First-principles data

Sc2Hf2PdPt11 [#139]
functional: r2SCAN meta-GGA
average DOS within approximately ±0.4 eV of the Fermi level: 0.450 states/eV per atom
mixing enthalpy with respect to P4/mmm ScHfPt6 and P4/mmm ScHfPd6: -3.003 meV/atom

Mg4Al7Ge [#5], well-separated dopants
functional: DFT (PBEsol)
average DOS within approximately ±0.4 eV of the Fermi level: 0.429 states/eV per atom

PdNiGe [#129], Sb substituting for Pd, 1-in-8 replacement
functional: DFT (PBEsol)
average DOS within approximately ±0.4 eV of the Fermi level: 0.401 states/eV per atom

Y4Ru3Rh [#123]
functional: HSEsol
average DOS within approximately ±0.4 eV of the Fermi level: 0.468 states/eV per atom

Zr4GaC2P [#187], Hf substituting for Zr (site 2 of 2), 25% Hf-doped
functional: SCAN
average DOS within approximately ±0.4 eV of the Fermi level: 0.352 states/eV per atom

beta-Mn-type Mo3Al2C, In substituting for Al, 1-in-8 replacement
functional: DFT-LDA
average DOS within approximately ±0.4 eV of the Fermi level: 0.662 states/eV per atom

Pt5Pd3 [#123], neutral missing Pt atom (site 2 of 3), supercell size: 32 atoms
functional: SG4
average DOS within approximately ±0.4 eV of the Fermi level: 1.533 states/eV per atom

VIrCoGa [#216]
functional: r2SCAN meta-GGA
average DOS within approximately ±0.4 eV of the Fermi level: 0.388 states/eV per atom
spin polarization around the Fermi energy: 77.07 %
largest single-site spin moment (m_max): 1.626 μB

Hf3Ge2 [#127], Mo substituting for Ge, 1-in-12 replacement
functional: r2SCAN meta-GGA
average DOS within approximately ±0.4 eV of the Fermi level: 0.592 states/eV per atom

Hf5Si3 [#193], In substituting for Hf (15-fold site), 1-in-20 replacement
functional: rev-vdW-DF2
average DOS within approximately ±0.4 eV of the Fermi level: 0.519 states/eV per atom

V2MoAu [P4/mmm], Hg substituting for Au, 1 in 8
functional: DFT (PBEsol)
average DOS within approximately ±0.4 eV of the Fermi level: 1.055 states/eV per atom

Ni3ZnN [#221]
functional: DFT-LDA
average DOS within approximately ±0.4 eV of the Fermi level: 0.756 states/eV per atom

ordered Sr0.5Ca1.5Zn [#99], neutral missing Ca atom (13-fold site), supercell size: 24 atoms
functional: r²SCAN+SOC
average DOS within approximately ±0.4 eV of the Fermi level: 0.840 states/eV per atom

full-Heusler MnFe2Si, Lu substituting for Mn, 1-in-8 replacement
functional: AM05
average DOS within approximately ±0.4 eV of the Fermi level: 0.769 states/eV per atom
spin polarization around the Fermi energy: 71.04 %
total spin magnetic moment of the cell: 19.99 μB
largest single-site spin moment (m_max): 2.567 μB

Y2CdGe2 [#127]
functional: vdW-DF-C09
average DOS within approximately ±0.4 eV of the Fermi level: 0.319 states/eV per atom

SrZn4Si3 [#123], neutral missing Zn atom, supercell size: 32 atoms
functional: HSE06 hybrid DFT
average DOS within approximately ±0.4 eV of the Fermi level: 0.210 states/eV per atom